MACE-MPA-0 (machine-learned potential) run on orthorhombic AgNi₄Co₂Fe (#25) finished: modulus of rigidity (Hill average) = 81.15 GPa, polycrystalline Young's modulus (Hill) = 211.3 GPa, ν (Hill average) = 0.302, longitudinal acoustic velocity (polycrystalline average) = 5.652 km/s, polycrystalline shear wave velocity = 3.010 km/s, Debye temperature from elastic wave velocities = 437.7 K
PET-MAD-S 1.6 (machine-learned potential) run on monoclinic Ag₄NaCl₅ (#12) finished: modulus of rigidity (Hill average) = 8.58 GPa, polycrystalline Young's modulus (Hill) = 24.12 GPa
Stillinger-Weber (force field) run on monoclinic Cd₂SeTe (#3) finished: modulus of rigidity (Hill average) = 16.55 GPa, polycrystalline Young's modulus (Hill) = 45.15 GPa
PET-OMat-S (machine-learned potential) run on tetragonal Pb₂SeTe (#123), at 1.5 GPa finished: modulus of rigidity (Hill average) = 21.80 GPa, polycrystalline Young's modulus (Hill) = 56.92 GPa, elastic modulus C11 = 77.68 GPa, elastic modulus C12 = 55.04 GPa, elastic modulus C13 = 14.11 GPa, elastic modulus C33 = 117.6 GPa
Stillinger-Weber (force field) run on Cd3HgZnS5 (Cm) finished: modulus of rigidity (Hill average) = 33.31 GPa, polycrystalline Young's modulus (Hill) = 85.27 GPa, ν (Hill average) = 0.280, longitudinal acoustic velocity (polycrystalline average) = 4.524 km/s, polycrystalline shear wave velocity = 2.501 km/s, Debye temperature from elastic wave velocities = 288.4 K
PET-MAD-S 1.6 (machine-learned potential) run on Cs4PtPdF12 (R-3m) finished: modulus of rigidity (Hill average) = 12.87 GPa, polycrystalline Young's modulus (Hill) = 31.16 GPa, elastic modulus C11 = 35.82 GPa, elastic modulus C12 = 8.74 GPa, elastic modulus C13 = 9.77 GPa, elastic modulus C33 = 33.19 GPa
MACE-MPA-0 (machine-learned potential) run on hexagonal FeMnSi (#194) finished: modulus of rigidity (Hill average) = 65.87 GPa, polycrystalline Young's modulus (Hill) = 169.5 GPa, elastic modulus C11 = 289.3 GPa, elastic modulus C12 = 113.0 GPa, elastic modulus C13 = 44.72 GPa, elastic modulus C33 = 232.1 GPa
PBE run on monoclinic AlY₂N₃ (#12), using the Sc₂AlN₃ cell parameters finished: modulus of rigidity (Hill average) = 173.4 GPa, polycrystalline Young's modulus (Hill) = 447.7 GPa, ν (Hill average) = 0.291, longitudinal acoustic velocity (polycrystalline average) = 9.566 km/s, polycrystalline shear wave velocity = 5.191 km/s, Debye temperature from elastic wave velocities = 784.6 K
PET-OMAD-S (machine-learned potential) run on orthorhombic AlGa₃As₂Sb₂ (#25) finished: modulus of rigidity (Hill average) = 32.51 GPa, polycrystalline Young's modulus (Hill) = 81.43 GPa
PET-OMat-S (machine-learned potential) run on Ta5CrC3N3 (Imm2) finished: modulus of rigidity (Hill average) = 153.1 GPa, polycrystalline Young's modulus (Hill) = 390.5 GPa, ν (Hill average) = 0.275, longitudinal acoustic velocity (polycrystalline average) = 6.292 km/s, polycrystalline shear wave velocity = 3.505 km/s, Debye temperature from elastic wave velocities = 515.0 K
PET-MAD-S 1.6 (machine-learned potential) run on hexagonal SiGe (#194) finished: modulus of rigidity (Hill average) = 32.68 GPa, polycrystalline Young's modulus (Hill) = 86.79 GPa, total-energy difference E − E_P3̄m1 = 470.4 meV atom⁻¹
MACE-MPA-0 (machine-learned potential) run on Ti2NbCN2 (P-3m1) finished: modulus of rigidity (Hill average) = 172.7 GPa, polycrystalline Young's modulus (Hill) = 433.0 GPa, elastic modulus C11 = 517.8 GPa, elastic modulus C12 = 170.4 GPa, elastic modulus C13 = 199.9 GPa, elastic modulus C33 = 465.4 GPa
PET-OMat-S (machine-learned potential) run on TiNbVSi6 (P2) finished: modulus of rigidity (Hill average) = 116.9 GPa, polycrystalline Young's modulus (Hill) = 282.1 GPa, ν (Hill average) = 0.206, longitudinal acoustic velocity (polycrystalline average) = 8.143 km/s, polycrystalline shear wave velocity = 4.953 km/s, Debye temperature from elastic wave velocities = 676.8 K
PET-OMAD-S (machine-learned potential) run on orthorhombic W₂SeO₉ (#65) finished: modulus of rigidity (Hill average) = 113.6 GPa, polycrystalline Young's modulus (Hill) = 276.5 GPa
PET-MAD-S 1.6 (machine-learned potential) run on WC-type TaC (P-6m2) finished: modulus of rigidity (Hill average) = 120.5 GPa, polycrystalline Young's modulus (Hill) = 305.8 GPa, relative energy (rocksalt phase = 0) = 443.5 meV atom⁻¹ [measured: TaC (B1, Fm-3m): shear modulus = 220 GPa (300 K); TaC (Fm-3m): Young's modulus = 560 GPa]
MACE-MPA-0 (machine-learned potential) run on Zn5S4Se (Cm) finished: modulus of rigidity (Hill average) = 30.25 GPa, polycrystalline Young's modulus (Hill) = 78.99 GPa, ν (Hill average) = 0.306, longitudinal acoustic velocity (polycrystalline average) = 5.044 km/s, polycrystalline shear wave velocity = 2.668 km/s, Debye temperature from elastic wave velocities = 322.5 K
MACE-MPA-0 (machine-learned potential) run on tetragonal Ni₃Co₄Mo (#115) finished: modulus of rigidity (Hill average) = 113.7 GPa, polycrystalline Young's modulus (Hill) = 290.0 GPa, elastic modulus C11 = 323.2 GPa, elastic modulus C12 = 162.8 GPa, elastic modulus C13 = 159.2 GPa, elastic modulus C33 = 324.5 GPa
MACE-MPA-0 (machine-learned potential) run on orthorhombic Hf₃ZrO₈ (#65) finished: modulus of rigidity (Hill average) = 98.80 GPa, polycrystalline Young's modulus (Hill) = 255.6 GPa, ν (Hill average) = 0.293, longitudinal acoustic velocity (polycrystalline average) = 6.456 km/s, polycrystalline shear wave velocity = 3.492 km/s, Debye temperature from elastic wave velocities = 494.9 K
MACE-MPA-0 (machine-learned potential) run on tetragonal Co₈MoNb₂Ta (#115) finished: modulus of rigidity (Hill average) = 77.61 GPa, polycrystalline Young's modulus (Hill) = 209.4 GPa, elastic modulus C11 = 338.3 GPa, elastic modulus C12 = 171.3 GPa, elastic modulus C13 = 184.4 GPa, elastic modulus C33 = 325.9 GPa
MEAM (force field) run on orthorhombic Ni₂FeMn (#47) (remark: doubtful: it relaxed to a cell whose proportions differ from the given one's by over 8%) finished: modulus of rigidity (Hill average) = 69.30 GPa, polycrystalline Young's modulus (Hill) = 183.5 GPa, ν (Hill average) = 0.324, longitudinal acoustic velocity (polycrystalline average) = 5.707 km/s, polycrystalline shear wave velocity = 2.913 km/s, Debye temperature from elastic wave velocities = 429.3 K
MACE-MPA-0 (machine-learned potential) run on tetragonal MoNbC (#129) finished: modulus of rigidity (Hill average) = 130.3 GPa, polycrystalline Young's modulus (Hill) = 338.6 GPa, elastic modulus C11 = 471.7 GPa, elastic modulus C12 = 203.0 GPa, elastic modulus C13 = 193.5 GPa, elastic modulus C33 = 411.4 GPa
SevenNet-0 (machine-learned potential) run on triclinic NbYO₄ (#2) finished: modulus of rigidity (Hill average) = 33.39 GPa, polycrystalline Young's modulus (Hill) = 90.69 GPa, total-energy difference E − E_P4̄m2 = -191.5 meV atom⁻¹, ν (Hill average) = 0.358, longitudinal acoustic velocity (polycrystalline average) = 5.356 km/s, polycrystalline shear wave velocity = 2.518 km/s
MACE-MPA-0 (machine-learned potential) run on Na2TaNbO6 (Fm-3m) finished: modulus of rigidity (Hill average) = 99.45 GPa, polycrystalline Young's modulus (Hill) = 252.5 GPa, elastic modulus C11 = 393.8 GPa, elastic modulus C12 = 76.89 GPa, elastic modulus C44 = 72.14 GPa, ν (Hill average) = 0.270
r2SCAN run on vacancy-ordered double perovskite PdRb₂I₆ finished: modulus of rigidity (Hill average) = 5.32 GPa, polycrystalline Young's modulus (Hill) = 13.89 GPa, elastic modulus C11 = 16.15 GPa, elastic modulus C12 = 9.85 GPa, elastic modulus C44 = 7.54 GPa, ν (Hill average) = 0.306
PET-OMat-S+D3(BJ) (machine-learned potential) run on willemite-II Si₃N₄ finished: modulus of rigidity (Hill average) = 162.5 GPa, polycrystalline Young's modulus (Hill) = 403.4 GPa, elastic modulus C11 = 398.7 GPa, elastic modulus C12 = 190.7 GPa, elastic modulus C44 = 219.1 GPa [measured: Si3N4 (phase not stated): shear modulus = 123 GPa, Young's modulus = 320 GPa (ceramic, >99% pure)]
PBE run on monoclinic AlInSc₂N₄ (#10) finished: modulus of rigidity (Hill average) = 117.9 GPa, polycrystalline Young's modulus (Hill) = 294.8 GPa, ν (Hill average) = 0.251, longitudinal acoustic velocity (polycrystalline average) = 8.150 km/s, polycrystalline shear wave velocity = 4.702 km/s
SevenNet-0 (machine-learned potential) run on tetragonal Al₈CoY₂ (#123) finished: modulus of rigidity (Hill average) = 32.52 GPa, polycrystalline Young's modulus (Hill) = 85.75 GPa, elastic modulus C11 = 115.1 GPa, elastic modulus C12 = 56.98 GPa, elastic modulus C13 = 58.63 GPa, elastic modulus C33 = 132.0 GPa
PET-MAD-S 1.6+D3(BJ) (machine-learned potential) run on Zn2Cl3Br (P3m1) finished: modulus of rigidity (Hill average) = 13.47 GPa, polycrystalline Young's modulus (Hill) = 34.59 GPa, elastic modulus C11 = 79.96 GPa, elastic modulus C12 = 34.49 GPa, elastic modulus C13 = 8.65 GPa, elastic modulus C33 = 25.68 GPa
MACE-MPA-0 (machine-learned potential) run on tetragonal SrC2 (I4/mmm) finished: modulus of rigidity (Hill average) = 18.97 GPa, polycrystalline Young's modulus (Hill) = 51.71 GPa, elastic modulus C11 = 102.2 GPa, elastic modulus C12 = 51.83 GPa, elastic modulus C13 = 12.90 GPa, elastic modulus C33 = 218.1 GPa
PET-OMat-S (machine-learned potential) run on tetragonal Mo₂W₂GeSi₇ (#99) finished: modulus of rigidity (Hill average) = 154.4 GPa, polycrystalline Young's modulus (Hill) = 369.0 GPa, elastic modulus C11 = 359.5 GPa, elastic modulus C12 = 129.9 GPa, elastic modulus C13 = 98.46 GPa, elastic modulus C33 = 444.9 GPa
PET-OMAD-S (machine-learned potential) run on ScInN2 (P4/mmm) finished: modulus of rigidity (Hill average) = 116.4 GPa, polycrystalline Young's modulus (Hill) = 287.7 GPa, elastic modulus C11 = 368.8 GPa, elastic modulus C12 = 71.31 GPa, elastic modulus C13 = 116.2 GPa, elastic modulus C33 = 292.1 GPa
PBEsol run on Y3InN4 (I4/mmm) finished: modulus of rigidity (Hill average) = 110.8 GPa, polycrystalline Young's modulus (Hill) = 272.4 GPa, elastic modulus C11 = 315.3 GPa, elastic modulus C12 = 89.06 GPa, elastic modulus C13 = 101.4 GPa